1. orthorhombic Be4Ba3Si4B4O21 (space group Pmn21): r2SCAN incompressibility 118 GPa
2. hexagonal YB (space group P63/mmc): r²SCAN+rVV10 (remark: the magnetic order is undecided) net magnetic moment μ 0.0 μB per atom
3. hexagonal CoLaTeO6 (space group P6322), temperature: 300: r2SCAN lattice thermal conductivity along the c axis at 300 K (BTE, r2SCAN) 10.40 W/(m K)
4. cubic CoVSi (space group F-43m): r2SCAN mass density 5.88 g/cm³, E_hull (compound itself excluded from the hull) 10 meV atom⁻¹, cohesive energy 5.22 eV per atom
5. hexagonal Zr2HfO3 (space group P-62m): HSE06 calculated minimum direct band gap 0.41 eV
6. orthorhombic Sn2MgSb2 (space group Cmc21): r²SCAN+rVV10 mass density 5.89 g/cm³, E_hull (compound itself excluded from the hull) 140 meV atom⁻¹, cohesive energy 2.90 eV per atom, density of states at the Fermi energy 0.21 per eV per atom
7. monoclinic vanadium antimonate (VSbO4) (space group C2/c), carriers: holes: HSE06 HSE06 hole effective mass along the lightest direction 0.52 m_e, HSE06 hole effective mass along the heaviest direction 4.57 m_e, assured HSE06 hole DOS effective mass 2.49 m_e, valence-band N_v*K* at the HSE06 level 6.6, assured p-type complexity factor at the HSE06 level 3.5, min[E_VB1(k) − E_VB2(k)] for the top two valence bands near the VBM (HSE06) 0.84 eV
8. orthorhombic RhMgB4 (space group Cmmm): LDA net magnetic moment μ 0.0 μB per atom